Simulation summary

La3Au7Ga4 (C2/m) | r2SCAN | density of states at the Fermi energy: 0.55 per eV per atom
Sc2MgPt4Al (P4/mmm, #123) | r2SCAN | reflectance (λ = 450 nm): 37 % | reflectance (λ = 550 nm): 62 % | reflectance (λ = 633 nm): 71 % | reflectance (λ = 650 nm): 73 %
Zr2Te4O11Br2 (P-1, #2) | r2SCAN+rVV10 | Br 4p orbital occupancy per atom: 5.6 | normalized first moment of the occupied Br 4p projected density of states about the VBM: -1.05 eV | O 2p orbital occupancy per atom: 5.0 | normalized first moment of the occupied O 2p projected density of states about the VBM: -3.02 eV
Sr2ZnNi2(PO4)4 (P1, #1) | r2SCAN+U | average Bader charge of Sr: 1.72 e | average Bader charge of Zn: 1.42 e | average Bader charge of Ni: 1.48 e | average Bader charge of P: 3.86 e | average Bader charge of O: -1.45 e
TlCuZrS3 (Cmcm, #63) | r2SCAN | K0: 47 GPa
Pd2AgGa6 (C2/m, #12) | r2SCAN | Pd 4d projected DOS at the Fermi level (states/eV per Pd atom): 0.23 | Ag 4d projected DOS at the Fermi level (states/eV per Ag atom): 0.087 | Ga 4s projected DOS at the Fermi level (states/eV per Ga atom): 0.052 | Ga 4p projected DOS at the Fermi level (states/eV per Ga atom): 0.29
LaIr6Sn4 (P-6m2, #187) | r2SCAN | E_f: -0.28 eV atom⁻¹
C6H10N4 (P21/c) | r2SCAN+rVV10 | average Bader charge of C: 0.63 e | average Bader charge of H: 0.13 e | average Bader charge of N: -1.26 e
Sr2HgF6 (Immm, #71) | r2SCAN | modulus of rigidity: 26.1 GPa | Young modulus: 70.7 GPa | lateral contraction ratio ν: 0.36 | volumetric mass density: 5.82 g/cm^3 | inverse volume compressibility: 82.9 GPa | universal anisotropy factor AU: 0.81
La4Rh2In5 (P2/m) | r2SCAN | spectral width of the hyperbolic regime: 0.00 eV | mean interband ε″ (800–2500 nm): 42
Ni5SnAs2 (Immm) | r2SCAN | calculated SOC-corrected band gap: 0.00 eV
Ta3AsTe3 (P63/m, #176) | r2SCAN | absorptive part of the interband relative permittivity at 0.5 eV: 37 | absorptive part of the interband relative permittivity at 0.75 eV: 23 | absorptive part of the interband relative permittivity at 1 eV: 18 | absorptive part of the interband relative permittivity at 1.25 eV: 17 | absorptive part of the interband relative permittivity at 1.5 eV: 18 | absorptive part of the interband relative permittivity at 2 eV: 10